Formula & Case & Functional & Remark & Core-level Ge 3d5/2 binding energy (from the vacuum level of the adsorbate-free surface, calibrated to one measured line) [eV] & Core-level Ge 3d5/2 binding-energy shift (relative to the substrate's own line) [eV] \\
\hline
bare Ge(100), with buckled dimers (p(2×2)) & surface Ge atom (bonded to 3 Ge, and to Zn of the adsorbate; 0.4 Å below the adsorbate-free surface's top heavy atom) beside reacted ZnEt2 (split into C2H5Zn (on Ge) and C2H5 (on Ge)), coverage 0.78 per nm² & PBEsol ΔSCF on r2SCAN+rVV10 geometries & its lab check passed, but had no case like this; a 3p hole stands in for the 3d one; other products may be lower & 33.50 & -0.32 \\
pristine Si0.5Ge0.5(100) with buckled dimers in a p(2×2) arrangement & surface Ge atom (bonded to 3 Si, and to Al of the adsorbate; 0.3 Å below the adsorbate-free surface's top heavy atom) beside reacted AlEt3 (split into C4H10Al (on Ge) and C2H5 (on Si)), adsorbed at an areal density of 0.82/nm² & PBEsol ΔSCF on r2SCAN+rVV10 geometries & its lab check passed, but had no case like this; one random arrangement of the alloy; a 3p hole stands in for the 3d one; other products may be lower & 33.76 & -0.17 \\